According to optB88-vdW, monoclinic Sn4S5Se3 (space group #8) (remark: doubtful) has a m_e* of 0.33 m₀.
At the PBE+D3(BJ) level, a two-dimensional structure of 24H-CdI2 (4-layer slab) shows a m_e* of 0.61 m₀.
According to DFT-r2SCAN, trigonal Ga3AlIn2N6 (gallium aluminum indium nitride) (space group #157) has a m_e* of 0.16 m₀.
According to DFT-PBE, Lu2VAsS8 (space group I-4m2) has a m_e* of 0.74 m₀.
At the DFT-PBE level, monoclinic Al2Ga3As4P (space group #8) shows a m_e* of 0.06 m₀.
At the r²SCAN+D3(BJ) level, a two-dimensional structure of tetragonal Ge2CO2 (space group #119) (1 layer thick) shows a m_e* of 0.34 m₀.
At the PW91 level, Al5InP3As3 (space group P1) (remark: doubtful) shows a m_e* of 0.34 m₀.
According to DFT-r2SCAN, a two-dimensional structure of CdGeBr4Cl2 has a m_e* of 3.14 m₀.
According to DFT-r2SCAN, InGaS3 (space group C2/m) has a m_e* of 0.15 m₀.
According to DFT (LDA), LaYAl2O6 (space group R32) has a m_e* of 1.20 m₀.
According to DFT-PBE, orthorhombic YScAl2N4 (yttrium scandium aluminum nitride) (space group #25) has a m_e* of 0.35 m₀.
According to DFT-PBE, monoclinic InScAlN3 (indium scandium aluminum nitride) (space group #8) has a m_e* of 0.23 m₀.
At the TASK level, ZrGe2SiO8 (space group Pm) shows a m_e* of 0.64 m₀.
At the DFT-PBE level, monoclinic GaAlIn3Sc2YN8 (space group #8) shows a m_e* of 0.17 m₀.
At the DFT-PBE level, triclinic K4Se3S3 (space group #1) shows a m_e* of 0.49 m₀.
At the WC level, cubic Tl3SbS4 (space group #217) (remark: doubtful) shows a m_e* of 0.41 m₀.
At the DFT (LDA) level, tetragonal Sr2ScVO6 (strontium scandium vanadium oxide) (space group #87) shows a m_e* of 0.83 m₀.
At the r²SCAN+rVV10 level, monoclinic Bi4Sb2Te9 (space group #12) shows a m_e* of 0.12 m₀.
According to RPBE, trigonal Mg3SiGe2N6 (space group #157) has a m_e* of 0.15 m₀.
At the GLLB-SC level, PbSnI4 (space group P2/m) shows a m_e* of 0.35 m₀.
At the DFT-PBE level, orthorhombic Lu2ScTaO7 (lutetium scandium tantalum oxide) (space group #40) shows a m_e* of 1.19 m₀.
According to DFT-PBEsol, tetragonal InAl2SrLiP4 (space group #111) has a m_e* of 0.13 m₀.
According to PBE+D3(BJ), trigonal SbI3 has a m_e* of 0.49 m₀.
According to rSCAN, trigonal Cd2ZnMg3S3Se3 (space group #157) has a m_e* of 0.18 m₀.
According to DFT-PBEsol, trigonal Sn3Si5GeC9 (space group #157) has a m_e* of 0.31 m₀.
According to DFT-PBE, monoclinic Li2Na5AgO4 (lithium sodium silver oxide) (space group #12) has a m_e* of 0.65 m₀.
At the DFT (LDA) level, rhombohedral SnTiCdZnO6 (space group #146) shows a m_e* of 0.38 m₀.
According to DFT-r2SCAN, monoclinic GaIn3Te2Se2 (space group #5) has a m_e* of 0.51 m₀.
At the DFT-PBE level, CdInAlO4 (space group Imma) shows a m_e* of 0.21 m₀.
According to r²SCAN+D3(BJ), a two-dimensional structure of monoclinic GaTe (space group #12) (1 layer thick) has a m_e* of 0.31 m₀.
At the TPSS level, Li3NbTe2S2 (space group Cmm2) shows a m_e* of 1.57 m₀.
According to PBE+D3(BJ), La2OSe2 (space group P21/c) (remark: doubtful) has a m_e* of 1.36 m₀.